gas-phase electron–GeF$_{2}$Cl$_{2}$ collision process yielding the GeF$_{2}$Cl⁺ fragment ion, a neutral Cl atom and 2 free electrons
functional: B2GP-PLYP-D3(BJ)//ωB97X-D3(BJ)
remark: not checked against measurements
0 K thermochemical threshold energy: 13.29 eV

gas-phase EI fragmentation pathway In(CF$_{3}$)$_{3}$ + e⁻ → [In(CF$_{3}$)$_{2}$]⁺ + CF$_{3}$ + 2e⁻
functional: r²SCAN-D4//ωB97X-D3(BJ)
remark: not checked against measurements
0 K thermochemical threshold energy: 9.74 eV

process e⁻ + TiCl(NH$_{3}$) → TiCl⁻ + NH$_{3}$ (DEA, gas phase)
functional: CCSD(T)//ωB97X-D3(BJ)
remark: not checked against measurements; a ground state's spin is unsure
0 K thermochemical threshold energy: -0.21 eV

gas-phase dissociative electron attachment e⁻ + tBuCOOH → tBu⁻ + HOCO, parent molecule: pivalic acid
functional: ωB97M-V//ωB97X-D3(BJ)
remark: not checked against measurements
0 K thermochemical threshold energy: 4.00 eV